Within r2SCAN+D3(BJ)-ATM, Ge_Al in aluminum vanadate (AlVO4) (#13) (1 in 4) is found to have a computed energy of the lowest unoccupied state relative to the highest occupied state of 0.347 eV. Within PBEsol+SOC, a (111) slab of cobalt (Co) (#225) (6.0 Å film) is found to have an electronic density of states near the Fermi level (within about 0.2 eV) of 1.219 states/eV per atom, a largest on-site spin moment of 1.672 μB and a maximum absolute m_orb over all atomic sites of 0.075 μB. Within DFT-r2SCAN, Mg2Pd3Zn4 (#12) is found to have a lattice parameter a of 9.047 Å, a b lattice parameter of 3.915 Å, a unit-cell parameter c of 8.206 Å, a density of 7.847 g/cc, a mean nearest-neighbour (NN) spacing of 2.626 Å and a β angle of the conventional unit cell of 113.6 deg. Within vdW-DF2, Ca_Mg in MgWRh6 (#123) (1 in 4) (remark: doubtful: it includes the strain energy of another functional's geometry) is found to have a ΔE_sub of 0.4 eV.